Calculated properties

RPBE gives a 2D form of GeSe (-1.5% biaxial strain in its plane) (remark: doubtful: it relaxed to a cell whose proportions differ from the given one's by over 8%) a lowest zone-centre optic mode frequency (negative when imaginary) of 65.43 cm⁻¹.
DFT-r2SCAN gives Pd2SeTe in No. 187 (-1% biaxial strain in the (0001) plane) a mean density of states in a window of roughly ±0.2 eV centred on EF of 0.525 states/eV per atom.